| crystal | space group | case | theory | remark | energy of substitution [eV] |
|---|---|---|---|---|---|
| SnSi2O6 | C2, #5 | indium at the tin position, 1-in-4 replacement | DFT (LDA) | doubtful: it includes the strain energy of another functional's geometry | 2.4 |